Calculated properties

| compound | symmetry | system | functional | remark | γ_surf [J m-2] |
|---|---|---|---|---|---|
| Lu₅NiPb₃ | No. 193 | (213̄0) facet, spin-unpolarized | r2SCAN+rVV10 | - | 1.30 |
| TiSn₂O₆ | No. 136 | (210) facet | DFT-r2SCAN | may be polar | 1.40 |